Formula	Symmetry	System	Theory	Remark	Result
VCrB2	Amm2	under 2.5 GPa pressure	PET-MAD-S 1.6 (machine-learned potential)	-	lowest zone-center optical phonon frequency (negative if imaginary) 280.9 cm-1
ordered Cd0.25Zn0.75Te0.25S0.25Se0.5	Amm2	-	vdW-DF3-opt1	-	mean atomic volume 25 Å^3/atom
ordered La3As1.5P0.5	Cm	-	DFT-r2SCAN	-	DOS within ~0.2 eV of E_F 0.737 states/eV per atom
LiGaSeS	I212121	-0.75% biaxial strain in the (001) plane	CHGNet 0.3.0 (machine-learned potential)	-	lowest zone-center optical phonon frequency (negative if imaginary) 54.56 cm-1
ordered MgS0.5Se0.5	P3m1	-	PET-OMat-S (machine-learned potential)	-	mean atomic volume 25 Å^3/atom
Zr2Ag3	I4/mmm	-	DFT-r2SCAN	-	ΔH_f 0.0 eV atom⁻¹
ordered Zn0.25Hg0.75S0.75Te0.25	Pmn21	-	PET-OMat-S+D3(BJ) (machine-learned potential)	-	bulk elastic modulus 53 GPa
CsAg2RhF6	R-3	-	DFT-PBEsol	doubtful	hole effective mass (harmonic mean over directions) 7.411 m0
LaPdAuAg	R3m	-	DFT (LDA)	-	DOS within ~0.2 eV of E_F 0.419 states/eV per atom; average band velocity magnitude at E_F 5.285 10⁵ m/s
KNaLiVSe4	I-4	-	WC	-	average electron effective mass 1.09 m0
Nb9Fe2Ru	C2/m	biaxially strained by -1% in the (001) plane	r2SCAN+SOC	-	computed energy gap 0.0 eV
Cu2Ni2AgAuIn4	Cm	-	DFT-HSE06	-	mean atomic volume 18 Å^3/atom